Simulation summary

crystal  symmetry  system  functional  remark  result
Sn3Ge2SiN8  R3m  C substituting for N (site 1 of 4), 1 in 32  HSEsol  doubtful  theoretical largest spacing between adjacent energy levels near the Fermi level 0.755 eV; theoretical highest occupied to lowest unoccupied eigenvalue gap 0.755 eV
trigonal MoZnInF6  #149  In(i)^{0}, simulation box of 27 atoms  HSE06  -  theoretical largest spacing between adjacent energy levels near the Fermi level 2.634 eV; largest local spin magnetic moment μ_spin 1.980 μ_B
monoclinic aluminum orthoniobate  -  As(Al), 1 out of 6  r²SCANh  -  theoretical largest spacing between adjacent energy levels near the Fermi level 2.984 eV; theoretical highest occupied to lowest unoccupied eigenvalue gap 2.984 eV
triclinic TiGeSe6  #2  Zr(Ti), 1 out of 4  LDA  -  theoretical largest spacing between adjacent energy levels near the Fermi level 0.266 eV; theoretical highest occupied to lowest unoccupied eigenvalue gap 0.266 eV
ilmenite-type zinc metagermanate  #148  Nb(Zn), 1 out of 8  HSE06  doubtful: the moment doesn't fit the electron count, so bands are partly filled on this k-mesh  theoretical largest spacing between adjacent energy levels near the Fermi level 4.040 eV; theoretical highest occupied to lowest unoccupied eigenvalue gap 0.000 eV; net spin magnetic moment per cell 2.75 μ_B; largest local spin magnetic moment μ_spin 1.975 μ_B
BaMg2As2O8  R-3  Sn substituting for As, 1 in 8  N12  -  theoretical largest spacing between adjacent energy levels near the Fermi level 3.539 eV; theoretical highest occupied to lowest unoccupied eigenvalue gap 0.000 eV
orthorhombic ordered In0.25Al0.75P0.5Sb0.5  #35  Ge(Sb), 1 out of 8  HSE06  -  theoretical largest spacing between adjacent energy levels near the Fermi level 0.691 eV; theoretical highest occupied to lowest unoccupied eigenvalue gap 0.000 eV
monoclinic Al6NP4As  #6  V(Al)^{0} (site 4 of 6), simulation box of 48 atoms  HSE06  doubtful: the moment doesn't fit the electron count, so bands are partly filled on this k-mesh  theoretical largest spacing between adjacent energy levels near the Fermi level 0.262 eV; theoretical highest occupied to lowest unoccupied eigenvalue gap 0.000 eV; net spin magnetic moment per cell 1.25 μ_B; largest local spin magnetic moment μ_spin 0.381 μ_B
rhombohedral ordered Cd0.25Zn0.75Te  #160  -  DD-r²SCANH  -  theoretical largest spacing between adjacent energy levels near the Fermi level 2.089 eV; theoretical highest occupied to lowest unoccupied eigenvalue gap 2.089 eV
triclinic CdHg6Te7  #1  V(Hg)^{0} (site 2 of 6), simulation box of 28 atoms  HSE06  -  theoretical largest spacing between adjacent energy levels near the Fermi level 0.368 eV; theoretical highest occupied to lowest unoccupied eigenvalue gap 0.000 eV
rhombohedral TiSn3S7Se  #160  -  PBEsol  -  theoretical largest spacing between adjacent energy levels near the Fermi level 0.313 eV; theoretical highest occupied to lowest unoccupied eigenvalue gap 0.313 eV
BaCa2ZnSe4  Cmcm  -  HSE06  -  theoretical largest spacing between adjacent energy levels near the Fermi level 2.617 eV; theoretical highest occupied to lowest unoccupied eigenvalue gap 2.617 eV